Calculated properties

hybrid DFT (HSE06) run on CoGa2S4 (cobalt thiogallate) (I-4) finished: computed direct band gap = 3.25 eV, computed band gap including spin-orbit coupling = 3.09 eV
AMSET without the carriers' screening of phonons (r²SCAN's bands fitted to HSE06's, with spin-orbit coupling) run on Sb2OSe2 (C2/m) finished: Seebeck coefficient calculated with AMSET at 600 K and an electron concentration of 10¹⁹ cm⁻³ = -422 μV/K, Fröhlich scattering rate for electrons in the pristine material at 600 K = 255.7 per ps
hybrid DFT (HSE06) run on Ga4Al2O9 (P-3c1) finished: ω_max(Γ) in HSE06 without LO-TO splitting = 764 cm⁻¹, IR intensity of the strongest mode (HSE06) = 4314 km/mol per formula unit, volume-normalised total infrared band strength at the HSE06 level = 83.10 km/mol per Å³, fraction of the total IR intensity in the strongest line (HSE06) = 37 %, position of the strongest IR peak (HSE06) = 522 cm⁻¹
DFT (r2SCAN) run on Ca3MgO4 (Cmmm) finished: shear modulus G = 84 GPa, tensile modulus = 205 GPa
DFT (r2SCAN) run on defect chalcopyrite CdGa2Se4 (I-4), (103) surface finished: surface energy σ = 0.5 J/m²
DFT (r2SCAN) run on Mg8Pb (I4/mmm) finished: median-to-maximum ratio of the plasma frequencies along the three principal axes = 0.89, solar absorptance of a flat surface = 14 %, luminous transmittance in daylight (10 nm film) = 21 %, −ε′/ε″ (633 nm) = 2.24, R(633 nm) = 87 %, reflectance contrast between polarisations at 633 nm = 1 points
r²SCAN, from the Fermi surface run on Ti8N5 (P-4m2) finished: mean intraband plasma frequency = 2.83 eV
DFT (r2SCAN) run on C14 MgCo2 (P63/mmc) finished: shear modulus G = 56 GPa, tensile modulus = 146 GPa
DFT (r2SCAN) run on Sc6As5Se (C2/m) finished: ρph(300 K) along the best-conducting direction (r2SCAN, SOC-corrected where applicable) = 15.94 micro-ohm cm, weight resistivity due to phonon scattering (T = 300 K) = 79.0 μΩ cm g/cm³
DFT (r2SCAN) run on TaWCo6 (P-6m2) (remark: the magnetic order is undecided) finished: largest atom-resolved magnetic moment = 1.18 Bohr magnetons, saturation magnetization = 0.00 T, magnitude of the spin polarisation of the Fermi-level density of states = 0.00 %, energy gain of the FM state over the most stable alternative spin configuration = -2 meV per magnetic atom
HSEsol run on PbZrO4 (I4_1/a) finished: volume = 12 Å^3/atom
r²SCAN, with independent particles run on Ti3Mn (Fm-3m) finished: film extinction coefficient at 365 nm = 2.98, n (film, λ = 365 nm) = 3.45